Computed values

Within r2SCAN, Cd3Cu [Pmm2] is found to have a density of 9.002 g/cm³, a mean distance to the nearest neighbour of 2.868 Å, a lattice constant a of 3.059 Å, a lattice constant b of 4.585 Å, a lattice constant c of 5.271 Å and a mean distance from the Cd site to its 12 nearest neighbours of 2.978 Å.
Within AM05, AgH2K [No. 12] is found to have a formation energy of -0.05 eV/atom.
BaFeTeO6 [P312] was studied in r2SCAN (remark: doubtful), where its lowest optical phonon at the zone centre (negative if imaginary) equals -594.1 cm⁻¹.
Cu2O3Sr [No. 65] was studied in r2SCAN, where its volume equals 13.2 Å³/atom.
Within r2SCAN+rVV10, Ag2BeSe4Ti [No. 82] is found to have a volume of 23.0 Å³/atom.
Within LDA, Al3As4In2P [No. 119] (remark: without LO-TO splitting) is found to have a highest zone-center phonon frequency of 411 cm-1.
Within BEEF-vdW, MgS3TeZn3 [No. 156] is found to have a hole mass (harmonic mean over directions) of 0.305 m_e.
BiPd3 [No. 59] was studied in PET-MAD-S 1.6 (machine-learned potential), where its volume equals 17.3 Å³/atom.
Within vdW-DF2, Ag2CsRbS2 [No. 99] is found to have a mean electron effective mass of 0.19 m_e.
Within SevenNet-0+D3(BJ) (machine-learned potential), ClLaSe [No. 216] is found to have a volume of 27.6 Å³/atom.
NNbO2Sr [No. 108] (under uniaxial strain of -0.5% in the [110] direction) was studied in PBEsol, where its lowest optical phonon at the zone centre (negative if imaginary) equals 94.02 cm⁻¹.
BeCu2SiTe4 [No. 82] was studied in PBEsol, where its mean electron effective mass equals 0.21 m_e.